Computed values

We ran DFT (PBEsol) on a neutral Ni vacancy defect (VNi) in orthorhombic NiCrGe in Cmcm (24-atom cell, chemical potentials of the pure elements) and found that its defect formation energy is 0.89 eV.

When neutral interstitial H (H$_{\mathrm{i}}$) in rhombohedral Ga$_{4}$BAs$_{3}$Sb$_{2}$ in R3m (40-atom cell, chemical potentials of the pure elements) is calculated with BEEF-vdW (remark: doubtful: it includes the strain energy of another functional's geometry), the defect formation energy is 0.85 eV.

When a neutral Te vacancy defect (VTe) in rhombohedral CdHgSeTe in R3m (28-atom cell, chemical potentials of the pure elements) is calculated with WC (remark: doubtful: it includes the strain energy of another functional's geometry), the defect formation energy is 2.16 eV.

When a neutral In vacancy defect (VIn) (site 2 of 3) in tetragonal In$_{6}$Co in P4/mmm (In-rich limit, 28-atom supercell) is calculated with DFT (PBEsol), the defect formation energy is 0.32 eV.

When a neutral As vacancy defect (VAs) (site 2 of 2) in monoclinic Al$_{5}$As$_{3}$Se$_{3}$ in Pm (33-atom cell, chemical potentials of the pure elements) is calculated with rMS-RPBEl (remark: doubtful: it includes the strain energy of another functional's geometry), the defect formation energy is 4.05 eV.

We ran rVV10 on a neutral S vacancy defect (VS) (next to 1 W and 2 Zr) in orthorhombic MoWZr$_{2}$S$_{8}$ in Pmm2 (24-atom cell, chemical potentials of the pure elements) and found that its defect formation energy is 2.44 eV.

We ran PBEsol+D3(BJ) on neutral Zn on the Au site (ZnAu) (8-fold site) in hexagonal Zn$_{6}$Au$_{4}$Sr in P$\bar{6}$m2 (33-atom cell, chemical potentials of the pure elements) (remark: doubtful: it includes the strain energy of another functional's geometry) and found that its defect formation energy is 0.64 eV.

When neutral Ga on the Al site (GaAl) in trigonal GaAl$_{2}$B$_{3}$N$_{6}$ in P31m (36-atom cell, chemical potentials of the pure elements) is calculated with DFT-LDA (remark: doubtful: it includes the strain energy of another functional's geometry), the defect formation energy is 1.96 eV.

We ran HSE06 hybrid DFT on a neutral Se-on-S antisite in a sheet of In3GaSe3S (32-atom cell, from the pure elements) and found that its defect formation energy is 0.01 eV.

We ran MACE-MPA-0 (machine-learned potential) on a neutral In vacancy defect (VIn) in tetragonal InPt$_{4}$P in P4/mmm (24-atom cell, chemical potentials of the pure elements) and found that its defect formation energy is 3.17 eV.

We ran DFT (PBEsol) on neutral Pt on the Ag site (PtAg) (site 1 of 2) in rhombohedral Ag$_{4}$Pt$_{3}$ in R3 (Ag-rich limit, 28-atom supercell) and found that its defect formation energy is -0.09 eV.

We ran DFT (PBEsol) on a neutral Pt vacancy defect (VPt) (site 5 of 5) in tetragonal Pt$_{14}$FeTi in P4/mmm (32-atom cell, chemical potentials of the pure elements) and found that its defect formation energy is 1.50 eV.